DFT results

Compound	Symmetry	System	Method	Remark	Result
vacancy-compensated Mg-doped Pca2₁ Hf₀.₅Zr₀.₅O₂, Mg on 3.12% of cation sites and vacancies on 1.56% of O sites	-	in-plane lattice fixed to the polar phase's (111) plane at +2% biaxial strain, most stable orientation of this phase, one Zr₁₆Hf₁₅MgO₆₃ special quasirandom structure	DFT (r2SCAN)	not checked against measurements	total energy relative to the ferroelectric orthorhombic (Pca2_1) film 0.0 meV per formula unit
tetragonal Ag₂Sc	I4/mmm	DFT-r2SCAN optimised crystal structure	r2SCAN with spin–orbit coupling + Boltzmann transport with a constant mean free path	not checked against measurements	relative resistivity change in a transverse magnetic field (orbital effect, averaged over three axes, B times mean free path of 100 T nm) 0.42 %; relative resistivity change in a transverse magnetic field (orbital effect, averaged over three axes, B times mean free path of 1000 T nm) 18 %; ordinary (orbital) longitudinal magnetoresistance averaged over three axes at a field–mean-free-path product of 100 T nm 0.23 %; ordinary (orbital) longitudinal magnetoresistance averaged over three axes at a field–mean-free-path product of 1000 T nm 10 %
LiIr	P-6m2	r2SCAN structure	PBEsol + Boltzmann transport with a constant mean free path	the same calculation in r2SCAN missed its lab check; so anisotropic that a polycrystal's value can lie far from the mean; numerically unsure, as it hardly conducts in one direction	295 K Hall concentration (unsigned, from the mean Hall coefficient) 5.69 ×10²² cm⁻³
low-density a-InGaZnO₄ (ρ = 4.75 g/cm³)	-	O atom (neighbours Ga at 1.81 Å (which has 4 O), Zn at 1.92 Å (4 O), In at 2.12 Å (5 O); 3.58 Å from the defect) at an O vacancy holding one H (charge -1; as H on metal; the missing O was bonded to 2 In and 1 Ga; nearest metals Ga at 1.8 Å, In at 2.2 Å, Zn at 2.7 Å, Ga at 3.0 Å and In at 3.2 Å)	LAK on r2SCAN geometries	such values missed their lab check; a learned potential made the glass; it may ionize in a larger cell; metals trap two of the electrons, and in HSE06 such forms are almost never as stable as charge +1	¹⁷O NMR quadrupolar coupling parameter C_Q 4.20 MHz; electric field gradient asymmetry parameter 0.46
hexagonal BN	-	interstitial Ag (Agᵢ)	hybrid DFT (HSE06)	a lower state may be missing; a charge may not be stable; this method missed its lab check on levels	ZPL position for hole capture by a center of charge 0 4.24 eV; relaxation energy for hole capture in charge state 0 0.75 eV; mean phonon energy ħω for hole capture at q = 0 93 meV; lower-bound estimate of the Huang–Rhys parameter S for hole trapping in charge state 0 8.1; classical barrier for nonradiative hole capture in charge state 0 4.03 eV; PL peak position for radiative hole capture by the 0 charge state 3.49 eV
the reaction CH3CH(CH3)NCHCNC(CH3)CH3* + O* → CH3CH(CH3)NCHCNC(CH2)CH3* + OH* on Ni(111)	-	-	harmonic transition-state theory on RPBE//rev-vdW-DF2	-	log10 of the forward rate constant in s⁻¹ at 200 °C, per site at unit coverages 2.3; log10 of the forward rate constant in s⁻¹ at 300 °C, per site at unit coverages 4.0; log10 of the forward rate constant in s⁻¹ at 400 °C, per site at unit coverages 5.2; log10 k_b (s⁻¹ per site, unit coverages) at 300 °C 11.0
Σ67 (337)[1-10] symmetric tilt grain boundary in diamond-cubic Si	-	-	hybrid DFT (HSE06)	from thin grains and few k-points, so it can be tenths of an eV off; a lower structure may exist; may depend on the cell's size	calculated band-gap energy 1.33 eV; highest occupied level vs. bulk VBM -0.14 eV; lowest empty level relative to the bulk CBM 0.05 eV
gaseous MoCl(NH2)⁺	-	quartet, cation of: amidochloromolybdenum	ωB97X-D3(BJ)	-	Hirshfeld atomic charge of Mo 0.92 e; Hirshfeld atomic charge of Cl -0.05 e; Hirshfeld partial charge on the amido ligand 0.13 e; Hirshfeld spin population ρ_spin(Mo) 2.89; Hirshfeld spin population ρ_spin(Cl) 0.14; Hirshfeld spin density on the amido ligand -0.03
an isolated pair of neutral Cl and Os atoms	-	lowest electronic state found, relative to the separate atoms	scalar-relativistic PBE0	not checked against measurements; lacks spin-orbit coupling, which matters here	V(r = 1 Å) 129.9 eV; V(r = 1.1 Å) 80.75 eV; V(r = 1.2 Å) 49.69 eV; V(r = 1.3 Å) 30.20 eV; V(r = 1.4 Å) 17.77 eV; V(r = 1.5 Å) 9.564 eV
amorphous Si3N4 with 4.3 NH2 and 4.3 NH per nm²	-	reaction MoO2Br2 → MoO2Br2* (in which the surface's Si-N bond parts) at a full inhibitor layer of acetylacetone (enol) (bound by Hacac + NH2* → C5H7O2* + NH3; 3.4 per nm²), less one molecule per cell,, 1.16 nm² cell, gas at 10 Pa	transition-state theory on HSE06-D3(BJ)//r2SCAN+rVV10	not checked against measurements; an unconfirmed saddle; its edge-sharing tetrahedra may be unusually reactive; one patch of a glass that a learned potential made; the slab has a lower form; with estimated vibrations	log10 of the first-order rate constant for reaction of the adsorbed species, in s⁻¹, at 400 °C -1.5
La2Ni3	Cmce	r2SCAN structure, axes a < c < b	r2SCAN with spin–orbit coupling	-	ρλ along the a axis at constant λ 15.8 ×10⁻¹⁶ Ω m²; (ρ₀λ)_b, constant mean free path 17.8 ×10⁻¹⁶ Ω m²; (ρ₀λ)_c, constant mean free path 16.7 ×10⁻¹⁶ Ω m²; resistivity-mean free path product ρλ in the constant-λ approximation (from the orientationally averaged conductivity) 16.7 ×10⁻¹⁶ Ω m²
amorphous 10:1:1 indium-gallium-zinc oxide	-	O atom (bonded to 3 In and 1 Zn; 3.07 Å from the defect) at interstitial H (charge -1; as a hydroxyl; nearest metals In at 2.6 Å, Ga at 2.7 Å, In at 2.7 Å, In at 3.1 Å and Zn at 3.2 Å)	DFT (r2SCAN)	such values missed their lab check; a learned potential made the glass; metals trap two of the electrons, and in HSE06 such forms are almost never as stable as charge +1; includes a lasting rearrangement of the glass	¹⁷O NMR quadrupolar coupling parameter C_Q -1.61 MHz; electric field gradient asymmetry parameter 0.66
hydroxylated monoclinic HfO2(001), with 7.6 bridging OH per nm²	-	reaction O-H* + O-HfCl3* → (O)2HfCl2* + HCl (later ligand exchange; following O-H* + HfCl4 → O-HfCl3* + HCl; the grafted Hf is bonded to two O and one OH of the surface; one surface proton has also moved), 1.06 nm² cell	r2SCAN+rVV10	not checked against measurements	reaction energy to the separated products at the best site found 1.61 eV
amorphous 1:4:1 indium-gallium-zinc oxide	-	O atom (bonded to 1 In and 2 Ga at 1.80 to 2.14 Å), defect-free quenched configuration #1	HSE06 on r2SCAN geometries	such values missed their lab check; a learned potential made the glass	¹⁷O NMR quadrupolar coupling parameter C_Q 5.70 MHz
Gd/Ta co-substituted Pca2₁ Hf₀.₅Zr₀.₅O₂ (Gd on 12.5% of cation sites, Ta on 12.5% of cation sites)	-	fully relaxed (zero stress), one Hf₁₂Zr₁₂Gd₄Ta₄O₆₄ SQS realization, single ferroelectric domain, Voigt axes 1 ∥ long lattice vector and 3 ∥ P counted from fluorite	DFT-LDA	not checked against measurements	d33 -3.9 pm/V; d31 -1.6 pm/V; d32 -2.1 pm/V; d15 -2.0 pm/V; d24 9.4 pm/V; d33,f piezo coefficient of a clamped thin film (c-axis direction) -5.27 pm/V
amorphous In-Zn oxide (In:Zn = 1:5)	-	Zn atom (bonded to 4 O; to 5 O without the defect; 2.36 Å from the defect) at an O vacancy holding one H (charge -1; as H on metal; the missing O was bonded to 4 Zn; nearest metals Zn at 1.8 Å, Zn at 1.9 Å, Zn at 2.4 Å, Zn at 2.6 Å and Zn at 3.2 Å)	LAK on r2SCAN geometries	such values missed their lab check; a learned potential made the glass; it may ionize in a larger cell; metals trap two of the electrons, and in HSE06 such forms are almost never as stable as charge +1	C_Q(⁶⁷Zn) -18.0 MHz